According to HSE06 on r2SCAN+rVV10 geometries, a vacuum-separated Hf0.5Zr0.5O2 (110) slab containing 6 cation planes and constructed from the tetragonal structure (space group P42/nmc) (indexing cell 3.6 × 3.6 × 5.2 Å, alternate-plane Hf/Zr order, substitution per face: 1 NH for O per 26 Å²) (remark: not checked against measurements; it may have no barrier to the lower form; only metastable) has a surface energy (mean of both faces, relative to the crystal and free NH3 and H2O at 0 K) of 2.32 J/m², a total energy referenced to the monoclinic (P21/c) bulk crystal and isolated NH3 and H2O at T = 0 K of 757.0 meV per cation and an energy of reaction of the bare film with NH3 to release H2O, per O replaced by NH (exothermic if negative) of 0.829 eV.
According to LDA on r2SCAN+rVV10 geometries, an m-HfO2 (010) slab in vacuum (P21/c, 6 cation layers) (bare slab, in-plane cell relaxed, areas from the unrelaxed cell) (remark: not checked against measurements) has a surface energy (mean of both faces) of 1.64 J/m², an E − E(bulk monoclinic P21/c) of 450.3 meV per cation and a magnitude of the vacuum-level offset between the two faces of 0.00 eV.
According to PBEsol on r2SCAN+rVV10 geometries, an unsupported (110) nanosheet comprising 5 cationic layers of c-ZrO2 (Fm-3m) (uncovered surfaces, symmetry kept fixed) (remark: not checked against measurements; keeps its phase only while its symmetry is held) has a surface energy (mean of both faces) of 1.52 J/m², an E − E(bulk monoclinic P21/c) of 834.2 meV per cation and a magnitude of the vacuum-level offset between the two faces of 0.00 eV.